* Ca₂GaTaO₆ (I4/m): PBEsol (remark: doubtful) direction-averaged hole mass m_h (harmonic mean) 2.279 m_e
* chloromagnesite (MgCl₂), two-dimensional (2D) nanosheet, layer number N = 1: PBEsol+D3 direction-averaged hole mass m_h (harmonic mean) 1.185 m_e
* Mo₃S₄Se₂ (Cm): PBE+D3(BJ) direction-averaged hole mass m_h (harmonic mean) 0.754 m_e
* In₂SeS (R3m), two-dimensional (2D) nanosheet, 2 layers thick: PBE+D3 direction-averaged hole mass m_h (harmonic mean) 2.708 m_e
* Ba₄Se₃S₅ (P1): WC (remark: doubtful) direction-averaged hole mass m_h (harmonic mean) 1.261 m_e
* SnSi₃GeC₅ (C222₁): r2SCAN (remark: doubtful) direction-averaged hole mass m_h (harmonic mean) 0.488 m_e
* ZrSSe (P3m1), two-dimensional (2D) nanosheet, 5 layers thick: PBE+D3(BJ) direction-averaged hole mass m_h (harmonic mean) 0.219 m_e
* HgZnSSe (R3m): LDA (remark: doubtful: the gap is so narrow that the bands may be inverted) direction-averaged hole mass m_h (harmonic mean) 0.085 m_e
* TiSnSi₂O₈ (P3m1): PBEsol (remark: doubtful) direction-averaged hole mass m_h (harmonic mean) 1.694 m_e
* Ga₂TeSe (P6₃mc), two-dimensional (2D) nanosheet, 2 layers thick: r2SCAN+D3(BJ) direction-averaged hole mass m_h (harmonic mean) 2.029 m_e
* SnSSe (P3m1): r2SCAN+D3(BJ) direction-averaged hole mass m_h (harmonic mean) 0.737 m_e
* BaPbAlTaO₆ (F4̄3m): r2SCAN direction-averaged hole mass m_h (harmonic mean) 0.868 m_e, Voigt–Reuss–Hill shear modulus 103.3 GPa, VRH Young's modulus 261.2 GPa, largest normal-mode wavenumber at the simulation cell's Brillouin-zone center 806.0 1/cm, mixing enthalpy with respect to Fm3̄m Ba₂AlTaO₆ and Fm3̄m Pb₂AlTaO₆ 1.632 meV atom⁻¹, ν (Hill average) 0.264